DFT results

crystal & space group & method & remark & ΔE$_f$ [eV atom⁻¹] \\
\hline
Cu$_2$AuIn$_2$ & P3m1, No. 156 & SCAN & doubtful: it includes the strain energy of another functional's geometry & -0.16 \\
SrV$_2$PdSe$_8$ & P$\bar{3}$, No. 147 & HSE06 hybrid DFT & - & -0.65 \\
Ag$_2$SnPbBr$_6$ & Cm, No. 8 & AM05 & - & -0.64 \\
TaAs$_2$ & P6$_4$22, No. 181 & r2SCAN meta-GGA & - & -0.07 \\
Cs$_2$AuI & R3m, No. 160 & rSCAN & doubtful: it includes the strain energy of another functional's geometry & -1.05 \\
Be$_3$RuTi$_4$ & Im$\bar{3}$m, No. 229 & r2SCAN meta-GGA & doubtful: it includes the strain energy of another functional's geometry & -0.29 \\
Mo$_3$Rh$_2$Cu$_3$ & Amm2, No. 38 & AM05 & doubtful: it includes the strain energy of another functional's geometry & 0.17 \\
VAl & Cmmm, No. 65 & r2SCAN meta-GGA & - & -0.29 \\
ordered Cs$_{0.5}$K$_{0.5}$InPb & P4mm, No. 99 & r2SCAN meta-GGA & - & -0.32 \\
TiTaC & R3m, No. 160 & DFT-LDA & - & -0.62 \\
RbGaSbH & P3m1, No. 156 & r2SCAN meta-GGA & - & -0.43 \\
TaIrAl & I4mm, No. 107 & RPA@r²SCAN & - & -0.65 \\